First-principles data

geminal-silanol-terminated α-quartz SiO2(0001) (9.7 OH nm⁻²), etch step (*O)2Si(OH)2 + H3PO4(g) → (*O)Si(OH)2(OPO(OH)2) + *OH (H3PO4 breaking the Si-O back bond), 1.44 nm² surface cell by HSE06-D3(BJ)//r2SCAN+rVV10 (remark: r2SCAN+rVV10 missed its lab check on barriers) -> reaction barrier measured from the adsorbed initial state 1.95 eV, saddle-point energy relative to the separated-reactant asymptote 0.92 eV, reverse activation barrier 0.85 eV
(001)-oriented silicon substrate with a clean 2×1 germanium cap three atomic layers thick, reaction SiH3CH3(g) → SiH2CH3* + H* (dissociative adsorption) at the two atoms of one dimer (bare Ge and bare Ge), 2.36 nm² surface cell by HSE06-D3(BJ)//r2SCAN+rVV10 (remark: r2SCAN+rVV10 missed its lab check on barriers) -> activation energy with respect to the adsorbed reactant 0.65 eV, ΔE_TS with reactants at infinite separation as reference 0.07 eV, barrier for the reverse reaction 1.77 eV, overall kinetic barrier (largest cumulative energy climb between any state and a later one) 0.65 eV
H-covered Si(110), reaction GeH4(g) + H* → GeH3* + H2(g) (exchange with a surface group; the molecule's Ge atom gives one of its own H atoms to the leaving group, and takes the surface's) at a surface Si atom, 1.25 nm² cell by r2SCAN+rVV10 (remark: not checked against measurements) -> activation energy with respect to the adsorbed reactant 2.07 eV, ΔE_TS with reactants at infinite separation as reference 1.92 eV, reverse activation barrier measured from the adsorbed final state 2.17 eV, overall activation energy, largest rise from any state to a later one, with desorption included 2.07 eV
(001)-oriented tetragonal SrTiO3 with a clean SrO-terminated surface, etch step *OH + *OH → *O + H2O(g) (H2O forming from OH and a neighbouring OH; once the site has reacted with 2 HF), 1.21 nm² surface cell by ωB97M-V//r2SCAN+rVV10 (remark: not checked against measurements; the initial surface may have a lower form) -> activation energy barrier 0.89 eV, E_TS − E_intermediate for the reverse step 0.16 eV
amorphous Al2O3 with 7.2 OH per nm², reaction O-[C3H9Si]* + Mo(NtBu)2(NMe2)2 → O-Mo(NtBu)2(NMe2)* + [C3H9Si]NMe2 (Mo(NtBu)2(NMe2)2 = bis(tert-butylimido)bis(dimethylamido)molybdenum) at a full inhibitor layer of (dimethylamino)trimethylsilane (bound by SiMe3(NMe2) + H* → SiC3H9* + C2H7N; 2.7 per nm²), less one molecule per cell,, 1.11 nm² cell by optB88-vdW//r2SCAN+rVV10 (remark: not checked against measurements; crowded by its periodic images; one patch of a glass that a learned potential made; the slab has a lower form) -> energy barrier with respect to the adsorbed state 1.76 eV
beta-Si3N4 (0001) surface, 6.0 NH2/nm² + 6.0 NH/nm², reaction N-H* + SiH3(NSi2H6) → N-SiH2(NSi2H6)* + H2 (first ligand exchange), 1.50 nm² surface cell by rev-vdW-DF2//r2SCAN+rVV10 (remark: r2SCAN+rVV10 missed its lab check on barriers) -> activation energy with respect to the adsorbed reactant 1.19 eV, ΔE_TS with reactants at infinite separation as reference 0.79 eV, reverse activation barrier measured from the adsorbed final state 1.42 eV
amorphous HfO2 surface bearing 6.7 OH groups per nm², reaction O-H* + BCl3 → O-BCl2* + HCl, 1.19 nm² supercell by optB88-vdW//r2SCAN+rVV10 (remark: r2SCAN+rVV10 missed its lab check on barriers; includes a surface proton's move; one patch of a glass that a learned potential made; the products lie above the transition state; the saddle covers only an earlier part of the step) -> energy barrier with respect to the adsorbed state 0.33 eV
hydroxylated anatase TiO2(001) (4.7 terminal OH nm⁻²), reaction OH* + EtSH → SEt* + H2O (surface group's replacement), 1.28 nm² surface cell by rev-vdW-DF2//r2SCAN+rVV10 (remark: not checked against measurements; the barrier may be largely the molecule's release from another site) -> activation energy with respect to the adsorbed reactant 0.80 eV, ΔE_TS with reactants at infinite separation as reference 0.24 eV, reverse activation barrier measured from the adsorbed final state 0.18 eV, overall activation energy, largest rise from any state to a later one, with desorption included 0.90 eV
GaN(0001) surface with spectator H adatoms away from the reaction site, reaction GaCl3(g) + NH2* → NH(GaCl2)* + HCl(g) (exchange with a surface group; the two bonds swap partners) at a surface Ga atom, H on 3 of every 4 surface atoms, including a neighbouring Ga, 1.05 nm² slab cell by r2SCAN+rVV10 (remark: not checked against measurements; the surface rearranged as it relaxed) -> activation energy with respect to the adsorbed reactant 1.75 eV, ΔE_TS with reactants at infinite separation as reference -0.75 eV, reverse activation barrier measured from the adsorbed final state 0.03 eV, overall activation energy, largest rise from any state to a later one, with desorption included 2.08 eV
clean (100) surface of TiN, reaction HexSH → SH* + C6H13* (HexSH = hexanethiol), 1.16 nm² supercell by RPBE//r2SCAN+rVV10 (remark: r2SCAN+rVV10 missed its lab check on barriers; crowded by its periodic images) -> energy barrier with respect to the adsorbed state 0.95 eV, ΔE‡ relative to the separated reactants 1.26 eV
2×1-reconstructed Ge(100) with each dimer atom terminated by one H, reaction Ge-H* + BCl3 → Ge-BCl2* + HCl (ligand exchange on a hydrogen-ended surface), 1.28 nm² surface cell by RPBE//r2SCAN+rVV10 (remark: not checked against measurements) -> activation energy with respect to the adsorbed reactant 1.28 eV, ΔE_TS with reactants at infinite separation as reference 1.77 eV, reverse activation barrier measured from the adsorbed final state 0.88 eV, overall activation energy, largest rise from any state to a later one, with desorption included 1.77 eV